DFT results

When interstitial H in a-InGaZnO4 at a reduced density of 5.53 g/cm³ (charge -1 (hydroxyl), O–In bond lengths 2.12, 2.23 and 2.58 Å, H to next O 1.75 Å) is calculated with r2SCAN (remark: a learned potential made the glass; this method's wavenumbers just missed their lab check), the harmonic O–H stretch wavenumber is 3438 cm⁻¹, the O–H bond length is 0.978 Å and the Bader net charge on hydrogen is 0.61 e.
We ran r2SCAN on a-Ga-Zn-O (Ga:Zn = 1:2) containing an H_i defect (charge -1 (hydroxyl), O–Zn bond lengths 2.05, 2.08 and 2.16 Å, H to next O 2.24 Å) (remark: a learned potential made the glass; this method's wavenumbers just missed their lab check) and found that its harmonic O–H stretch wavenumber is 3670 cm⁻¹, its O–H bond length is 0.968 Å and its Bader net charge on hydrogen is 0.51 e.
When a-In-Zn-O (In:Zn = 1:1) containing an H_i defect (charge state q = -1, hydroxyl with r(O–Zn) = 2.01 Å, r(O–In) = 2.15, 2.23 Å and r(H···O) = 1.6 Å to the next O) is calculated with r2SCAN (remark: a learned potential made the glass; this method's wavenumbers just missed their lab check), the harmonic O–H stretch wavenumber is 2998 cm⁻¹, the O–H bond length is 0.997 Å and the Bader net charge on hydrogen is 0.61 e.
When a-In-Ga-O (In:Ga = 3:1) containing an H_i defect (charge state q = -1, hydroxyl with r(O–Ga) = 2.24 Å, r(O–In) = 2.26, 2.28 Å and r(H···O) = 2.19 Å to the next O) is calculated with r2SCAN (remark: a learned potential made the glass; this method's wavenumbers just missed their lab check), the harmonic O–H stretch wavenumber is 3656 cm⁻¹, the O–H bond length is 0.969 Å and the Bader net charge on hydrogen is 0.56 e.
We ran r2SCAN on H_i in a-In-Ga-Zn-O (In:Ga:Zn = 3:2:1) (H in a hydroxyl, charge state q = +1, hydroxyl O attached to Ga at 1.87 Å and to In at 2.07 Å, next O 1.57 Å from this H) (remark: a learned potential made the glass; this method's wavenumbers just missed their lab check) and found that its harmonic O–H stretch wavenumber is 2655 cm⁻¹, its O–H bond length is 1.020 Å and its Bader net charge on hydrogen is 0.64 e.
When H_i in a-In-Ga-Zn-O (In:Ga:Zn = 1:3:2) (charge state q = -1, hydroxyl with r(O–Ga) = 1.96 Å, r(O–Zn) = 1.99, 2.14 Å and r(H···O) = 1.61 Å to the next O) is calculated with r2SCAN (remark: a learned potential made the glass; this method's wavenumbers just missed their lab check), the harmonic O–H stretch wavenumber is 2708 cm⁻¹, the O–H bond length is 1.017 Å and the Bader net charge on hydrogen is 0.63 e.
When H_i in a-In-Ga-Zn-O (In:Ga:Zn = 1:1:2) (charge state -1, H forms a hydroxyl on an O with two Zn neighbours (1.95, 2.13 Å) and one In (2.22 Å), nearest other O 1.7 Å from H) is calculated with r2SCAN (remark: a learned potential made the glass; this method's wavenumbers just missed their lab check), the harmonic O–H stretch wavenumber is 3095 cm⁻¹, the O–H bond length is 0.996 Å and the Bader net charge on hydrogen is 0.60 e.
When a-Ga-Zn-O (Ga:Zn = 2:1) containing an H_i defect (charge state q = -1, hydroxyl with r(O–Ga) = 1.89 Å, r(O–Zn) = 2.03, 2.35 Å and r(H···O) = 1.71 Å to the next O) is calculated with r2SCAN (remark: a learned potential made the glass; this method's wavenumbers just missed their lab check), the harmonic O–H stretch wavenumber is 2996 cm⁻¹, the O–H bond length is 1.002 Å and the Bader net charge on hydrogen is 0.63 e.